First-principles data

La1 Rh2 Y1 (space group P4/mmm) | DFT (r2SCAN) | DOS(E_F) 0.53 per eV per atom
Bi2 Li3 Nd1 (space group P-3m1) | DFT (r2SCAN) | DOS(E_F) 0.027 per eV per atom
rhombohedral bismuth (space group R-3m) | r2SCAN+rVV10 | DOS(E_F) 0.075 per eV per atom
Na3MnSn3Se8 (space group R-3m) | r2SCAN+rVV10 | DOS(E_F) 0.27 per eV per atom
As1 Ge1 Pd3 (space group Pmc2_1) | DFT (r2SCAN) | DOS(E_F) 0.36 per eV per atom
Al2 Ga2 La1 (space group I4/mmm) | DFT (r2SCAN) | DOS(E_F) 0.45 per eV per atom
Co2 Ti1 Zr1 (space group Fm-3m) | DFT (r2SCAN) | DOS(E_F) 0.54 per eV per atom
LaAlSi (space group I41md) | DFT (r2SCAN) | DOS(E_F) 0.11 per eV per atom
O19 Ru4 Sr7 (space group C2/m) | DFT (r2SCAN) | DOS(E_F) 0.41 per eV per atom
Cu3 Hf1 Ti1 (space group P4/nmm) | DFT (r2SCAN) | DOS(E_F) 0.29 per eV per atom
C2 Ga1 Mg1 Mn4 (space group P-6m2) | DFT (r2SCAN) | DOS(E_F) 0.30 per eV per atom
Sn1 Yb1 (space group P4/mmm) | DFT (r2SCAN) | DOS(E_F) 0.61 per eV per atom